1. HfGe3Zr4N2 in Fmmm: MACE-MPA-0 (machine-learned potential) (remark: doubtful: it relaxed to a cell whose proportions differ from the given one's by over 8%) G_Hill 46.47 GPa, E_Hill 122.2 GPa, VRH Poisson's ratio 0.315, polycrystalline longitudinal elastic wave velocity vl 4.843 km s⁻¹, polycrystalline transverse sound velocity 2.516 km s⁻¹, Debye temperature from elastic constants 320.8 K
2. silicon carbide in P4₂/mnm, no. 136: vdW-DF3-opt1 theoretical bandgap energy 2.1 eV [measured: SiC (4H, P63mc): band gap 3.2 eV (298 K)]
3. WTiAl₁₀ in P312, no. 149: r²SCAN+rVV10 formation energy -0.2 eV/atom
4. Cu₃Sn in P6₃/mmc, no. 194, +2% biaxial strain in the (0001) plane: PET-OMAD-S (machine-learned potential) lowest Γ-point phonon frequency excluding acoustic modes (imaginary reported as negative) 75.30 cm-1
5. BaGa4Al3 in P4/mmm: SG4 formation energy -0.2 eV/atom
6. In3AlAs2P2 in Cmm2: r²SCAN theoretical bandgap energy 1.1 eV
7. YRhH6 in R-3m: SevenNet-0 (machine-learned potential) (remark: without LO-TO splitting) ω_max(Γ) 1790 cm-1
8. ordered Hf₀.₅Ti₀.₅Se₂ in Pmn2₁, no. 31: WC (remark: doubtful: the gap is so narrow that the bands may be crossed or inverted) theoretical bandgap energy 0.1 eV
9. Ti₂TaC₂ in C2/c, no. 15: PBEsol Debye temperature from elastic constants 584.2 K
10. ordered Ba₀.₅Sr₀.₅MgSi₀.₇₅Ge₀.₂₅ in I4mm, no. 107: r²SCAN (remark: without LO-TO splitting) ω_max(Γ) 293 cm-1
11. WRu in Cmmm, no. 65: r²SCAN+SOC volume per atom 15 A^3/atom
12. HgAs₄Sb₄S in R3m, no. 160: WC (remark: doubtful: it includes the strain energy of another functional's geometry) formation energy 0.1 eV/atom